Computed values

[HSE06] vanadium on Mo's site beside O on Se's site in free-standing monolayer 2H-MoSe2 (remark: such sites, shapes and spins missed their lab check): Bader charge of the V atom (charge -1) = 1.45 e, distance from the O atom to its nearest neighbour, V (charge -1) = 1.95 Å, Bader charge of the O atom (charge -1) = -1.13 e